First-principles data

| formula | space group | case | theory | remark | result |
|---|---|---|---|---|---|
| hexagonal FeMnIn2O6 | No. 187 | +2.25% shear strain between [0001] and [1-100] | GGA-PBE | doubtful | N(E) within ~0.2 eV of E_F 0.129 states/eV per atom; spin polarisation near the Fermi level -21.45 % |
| tetragonal InTlSSe | No. 123 | +3.6% biaxial strain in the (100) plane | GGA-PBE | - | N(E) within ~0.2 eV of E_F 0.540 states/eV per atom; average v_F 6.776 10⁵ m/s; strain energy 13.15 meV atom⁻¹; average in-plane normal stress (+ tensile, − compressive) 2.307 GPa |